Computed values

gamma′-V2O5 in #62, (100) facet, on: anion by r2SCAN+U → H adsorption energy at an anion site -0.85 eV